DFT results

At the GGA-PBEsol level, the point defect K(Na) in NaVO2F2 (#4) (1/4 substitution) (remark: doubtful: the cell isn't fully relaxed) shows a substitution energy E_sub of -0.06 eV.